DFT results

According to r²SCAN+rVV10, AuGeSe3 (P-1) has a magnetic moment per atom of 0.00 μB per atom.

According to r2SCAN, BaRu2O5 (P-3m1) (remark: the magnetic order is undecided) has a magnetic moment per atom of 0.00 μB per atom.

According to r²SCAN+U, Cr16O23 (C2) has a formation energy from the elements of -2.29 eV per atom.

At the r²SCAN+rVV10 level, Ba2Zn5Mn2As2Te4Se2 (P-4m2) shows a maximum on-site magnetic moment of 3.94 Bohr magnetons, a μ0M of 0.00 T and a magnetic energy difference ΔE = E_other − EFM (lowest-energy other order) of -449 meV per magnetic atom.